crystal & space group & case & functional & remark & result \\
\hline
GaAlSb2 & Pmc21 & +1.8% shear strain between [100] and [010] & MACE-MPA-0 (machine-learned potential) & - & E_strain 0.742 meV atom⁻¹; shear stress component 0.443 GPa \\
cubic perovskite barium zirconate & - & +3% biaxial strain in the (001) plane & DFT-PBE & - & E_strain 24.55 meV atom⁻¹; ⟨σ∥⟩ (tension positive) 8.315 GPa \\
α-lithium aluminum oxide & - & -1% biaxial strain in the (0001) plane & DFT-PBE & - & E_strain 2.751 meV atom⁻¹; ⟨σ∥⟩ (tension positive) -4.966 GPa \\
PtPdSi & F-43m & +3% biaxial strain in the (001) plane, other dimensions held & DFT-PBEsol & doubtful & E_strain 31.35 meV atom⁻¹ \\
CdZnSSe & Pmm2 & +2.25% biaxial strain in the (100) plane, other dimensions held & Stillinger-Weber (force field) & - & E_strain 11.75 meV atom⁻¹; ⟨σ∥⟩ (tension positive) 3.395 GPa \\
Cd4SSe2Te & P3m1 & +1.5% biaxial strain in the (0001) plane & DFT-PBE & - & E_strain 2.845 meV atom⁻¹; ⟨σ∥⟩ (tension positive) 1.082 GPa \\
In4Te2SeS & P3m1 & -4.5% biaxial strain in the (0001) plane, other dimensions held & SevenNet-l3i5+D3(BJ) (machine-learned potential) & - & E_strain 32.91 meV atom⁻¹; ⟨σ∥⟩ (tension positive) -3.952 GPa \\
corundum-type In2O3 & R-3c & +3% uniaxial strain along [0001] & PET-OMat-S (machine-learned potential) & - & E_strain 5.333 meV atom⁻¹; uniaxial stress (+ tensile, − compressive) 4.329 GPa \\
Ba2LaTaO6 & C2/m & +2% biaxial strain in the (001) plane, other dimensions held & DFT-PBEsol & - & E_strain 10.38 meV atom⁻¹; ⟨σ∥⟩ (tension positive) 5.183 GPa \\
BaFeO3 & P6_3/mmc & +6.75% shear strain between [1-100] and [11-20] & SevenNet-0 (machine-learned potential) & - & E_strain 6.856 meV atom⁻¹; shear stress component 2.225 GPa \\
ordered Pb3P0.5As1.5 & R-3m & +1.5% biaxial strain in the (0001) plane, other dimensions held & LAK & doubtful: it includes the strain energy of another functional's geometry & E_strain -20.97 meV atom⁻¹ \\
ordered W0.5Mo0.5O3 & - & isolated sheet, +0.75% biaxial strain in its plane & DFT (LDA) & - & E_strain 1.615 meV atom⁻¹; avg. in-plane σ2D (tension > 0) 1.894 N/m \\
Al4SbPAs2 & Pm & -2% biaxial strain in the (001) plane & PET-OMat-S (machine-learned potential) & - & E_strain 8.861 meV atom⁻¹; ⟨σ∥⟩ (tension positive) -2.993 GPa \\
InAlGa3Sb5 & Pm & +3% uniaxial strain along [001] & DFT-PBEsol & - & E_strain 6.684 meV atom⁻¹; uniaxial stress (+ tensile, − compressive) 2.428 GPa \\
K3GaSe3 & P2_1/c & -4.5% biaxial strain in the (010) plane & MACE-MPA-0+D3(BJ) (machine-learned potential) & - & E_strain 19.65 meV atom⁻¹; ⟨σ∥⟩ (tension positive) -2.280 GPa \\
Sc4In2AlN7 & R3m & -0.75% uniaxial strain along [0001] & DFT-PBE & - & E_strain 0.781 meV atom⁻¹; uniaxial stress (+ tensile, − compressive) -2.697 GPa \\